First-principles data

| Formula | Space group | System | Functional | Remark | Result |
|---|---|---|---|---|---|
| ordered Hf0.5Ti0.5SeTe | P2/m, monoclinic | - | MS0 | - | density of electronic states g(E) within roughly 0.2 eV on either side of the Fermi level 0.209 states/eV per atom |
| Fe8Pd | I4/mmm, tetragonal | - | PBEsol | - | bulk modulus B0 168 GPa |
| MoHfS3Te | P3m1, trigonal | +0.8% equibiaxial strain in (0001) | HSE06 | - | calculated bandgap energy 0.0 eV |
| SnPbGe3Si3 | Pm | -0.8% biaxial strain in the (001) plane | PBEsol0 | - | strain-induced change in total energy 2.164 meV atom⁻¹; average in-plane normal stress (+ tensile, − compressive) -1.804 GPa |
| InMgLi2 | Fm-3m, cubic | - | r²SCAN | - | electron-phonon coupling constant λ 0.380; average distance an electron travels between collisions at 300 K 13.81 nm |
| Ti2Ni3 | C2/m | - | MACE-MPA-0 (machine-learned potential) | - | bulk modulus B0 141 GPa |
| TlPS2Se2 | P1, triclinic | - | N12 | doubtful | mean clamped-ion dielectric constant 7.844; directionally averaged long-wavelength refractive index 2.801 |
| Sc2Br4ICl | Cm | - | vdW-DF2 | - | average volume per atom 34 A^3/atom |
| WTi2C2Si | P3m1, trigonal | - | PET-MAD-S 1.6 (machine-learned potential) | - | lowest Γ-point phonon frequency excluding acoustic modes (imaginary reported as negative) 72.80 cm-1 |
| ordered Ta2W0.5Mo0.5 | Amm2, orthorhombic | - | EAM (force field) | - | bulk modulus B0 215 GPa |
| HgCu2SiSe2Te2 | C2, monoclinic | - | LDA | - | average volume per atom 24 A^3/atom |
| LaLu2In3 | P4/mmm | - | PBEsol | - | average volume per atom 26 A^3/atom |
| AgAuCu2Cs4 | Pmm2, orthorhombic | - | r²SCAN+SOC | doubtful: it includes the strain energy of another functional's geometry | formation energy 0.1 eV/atom |
| LiGaS2 | I-42d | - | PET-MAD-S 1.6+D3(BJ) (machine-learned potential) | - | bulk modulus B0 49 GPa |
| ScSbNi2O6 | R3, rhombohedral | - | r²SCANh | not the ground state | net magnetization 0.4 μB per atom |
| ordered BaSe0.25S0.5Te0.25 | Pmmm, orthorhombic | - | PBEsol | doubtful | conduction-band effective mass 0.38 m0 |